Simulation summary

According to HSE06+D3(BJ), Ca2LaP2 (R-3m, No. 166) has a calculated band gap of 0.00 eV.

According to PET-OMat-S (machine-learned potential), AgCu2AsTe4 (I-42m, No. 121) has a ΔEf of -0.04 eV/atom.

At the r2SCAN+SOC level, SrIrCuZn (R3m, No. 160) (-0.5% uniaxial strain along [1-100]) shows an average DOS within approximately ±0.2 eV of the Fermi level of 0.422 states/eV per atom, an average vF of 4.756 10⁵ m/s, a strain energy Es of 0.240 meV atom⁻¹ and a uniaxial normal stress (compression negative) of -0.700 GPa.

According to PBEsol, GaAl2P2As (I-4m2, No. 119) (+1.5% uniaxial strain along [110]) has a calculated Eg (direct) of 1.527 eV.

At the HSE06+D3(BJ) level, InSiTe2S (C2, No. 5) (at 1 GPa) (remark: without LO-TO splitting) shows a highest-frequency Γ mode without LO–TO splitting of 554 1/cm.

According to r2SCAN, YCu2Al3 (P6/mmm, No. 191) has an average DOS within approximately ±0.2 eV of the Fermi level of 0.232 states/eV per atom.

At the HSE06 level, RbAg2F3 (Immm, No. 71) shows a calculated band gap of 2.05 eV.

According to PET-OMat-S (machine-learned potential), Mg2NbIn (P4/mmm, No. 123) has an average volume per atom of 19.7 Å³ per atom.

According to PBEsol, NiCu5Sn2 (Amm2, No. 38) has an average DOS within approximately ±0.2 eV of the Fermi level of 0.371 states/eV per atom, a shear modulus (VRH average) of 43.52 GPa, an E_VRH of 118.3 GPa, a VRH Poisson's ratio of 0.359, an aggregate compressional wave velocity VP of 4.586 km/s and a S-wave velocity of the polycrystalline material of 2.150 km/s.

At the MACE-MPA-0 (machine-learned potential) level, LaBiO2Se (P21/m) (+3% uniaxial strain along [001], other dimensions held) shows a strain energy Es of 7.237 meV atom⁻¹ and a uniaxial normal stress (compression negative) of 3.520 GPa.

At the HSE06 level, TaVGa2 (Amm2, No. 38) (+0.8% biaxial strain in the (001) plane) shows an average DOS within approximately ±0.2 eV of the Fermi level of 0.219 states/eV per atom, an average vF of 3.937 10⁵ m/s, a strain energy Es of 1.648 meV atom⁻¹ and a mean in-plane normal stress in the tension-positive convention of 2.136 GPa.

At the HISS level, CdHgZn2Te4 (R3m, No. 160) shows a calculated band gap of 1.38 eV.

At the r2SCAN+rVV10 level, MnPt5 (Cmmm) shows a ΔEf of -0.36 eV/atom.

According to r2SCAN, YCuZn (Cmcm, No. 63) has an electron-phonon coupling constant λ of 0.443 and an electron MFP at room temperature of 6.190 nm.

According to HSEsol, CoPt4 (I4/m, No. 87) has a total magnetic moment per atom of 0.80 μB/atom.

At the HSE12s level, LuHfZr2 (Cmmm, No. 65) (on the lattice of ScHfZr2) shows a calculated band gap of 0.00 eV.

At the r2SCAN+SOC level, Pt3Ag2Cu (P-3m1) shows an average DOS within approximately ±0.2 eV of the Fermi level of 0.408 states/eV per atom.

According to LDA, CS2 (R-3c) (at 4 GPa) has a calculated Eg (direct) of 1.882 eV.

At the LDA level, magnesium gallium selenide (R-3m, No. 166) (remark: without LO-TO splitting) shows a highest-frequency Γ mode without LO–TO splitting of 322 1/cm.

At the revTPSS level, LuRuZn2 (I4/mmm, No. 139) shows a calculated band gap of 0.00 eV.

According to r2SCAN, nickel metasilicate (R-3, No. 148) (-2.25% uniaxial strain along [0001]) has an average volume per atom of 8.6 Å³ per atom.

According to r2SCAN, NaBeSb (P63/mmc) has a static relative permittivity of 12.6.

At the r2SCAN level, TiNb2Mo3 (Cmm2, No. 35) (remark: without LO-TO splitting) shows a highest-frequency Γ mode without LO–TO splitting of 252 1/cm.

According to Stillinger-Weber (force field), Cd6S2SeTe3 (P3m1, No. 156) has a min. optical phonon freq. at Γ (imag. as negative) of 30.16 1/cm.

According to PET-OMAD-S (machine-learned potential), CsTlCu2Cl4 (I222, No. 23) has a ΔEf of -0.96 eV/atom.

According to WC, GaBAsSb (Pmm2, No. 25) has an average DOS within approximately ±0.2 eV of the Fermi level of 0.051 states/eV per atom.

According to PBEsol, In3Ga2P2As3 (R3m, No. 160) has a ΔEf of -0.22 eV/atom.

According to SCAN+rVV10, Zr2TiSn (P4/mmm, No. 123) has an average DOS within approximately ±0.2 eV of the Fermi level of 1.121 states/eV per atom and an average vF of 2.716 10⁵ m/s.

At the PBEsol level, AgTeF6 (Fm-3m, No. 225) (+2.4% biaxial strain in the (111) plane) shows an average volume per atom of 19.8 Å³ per atom.

According to PBEsol, Sr2ZnCd3Al2Si2 (C2, No. 5) has a min. optical phonon freq. at Γ (imag. as negative) of 71.73 1/cm.

According to PBEsol, NbAsS (Immm, No. 71) (-3% uniaxial strain along [001]) has an average DOS within approximately ±0.2 eV of the Fermi level of 0.725 states/eV per atom, a strain energy Es of 7.583 meV atom⁻¹ and a uniaxial normal stress (compression negative) of -4.712 GPa.

At the MACE-MPA-0 (machine-learned potential) level, YCuGe (P6_3mc, No. 186) shows a ΔEf of -0.70 eV/atom.